First-principles data

F6Mn2Sr (10-11) (P-31m), slab thickness = 10.5 Å / HISS / electron affinity 1.78 eV
Cd3MgSe3Te (11-20) (P3m1), slab thickness = 4.4 Å / DFT (PBEsol) / electron affinity 3.56 eV